Computed values

Compound; Space group; Functional; ρ_calc [g/cc]; ΔE vs. competing phases [meV/atom]; Cohesive energy [eV/atom]; experiment
Be₄O₇Te; F4̄3m; DFT-r2SCAN; 4.20; -62; 5.47; density = 4.2 g/cm³ (cubic, powder, measured density)
O₈ScTaZr₂; P1̄; DFT-r2SCAN; 6.83; 38; 7.41; -